First-principles data

Formula, System, Functional, Remark, "Log10 of the rate of crossing the barrier in s⁻¹ (from the gas at 1 Torr, per free site, 100 °C)", "Log10 of the rate of crossing the barrier in s⁻¹ (from the gas at 1 Torr, per free site, 200 °C)", "Log10 of the rate of crossing the barrier in s⁻¹ (from the gas at 1 Torr, per free site, 300 °C)", "Log10 of the rate of crossing the barrier in s⁻¹ (from the gas at 1 Torr, per free site, 400 °C)"
β-Si3N4(0001) with 6.0 NH2 and 6.0 NH per nm², "reaction N-H* + SiH3Me → N-SiH2Me* + H2 (first ligand exchange), 1.50 nm² cell", transition-state theory on RPBE//r2SCAN+rVV10, r2SCAN+rVV10 missed its lab check on barriers, -22.2, -17.1, -13.8, -11.4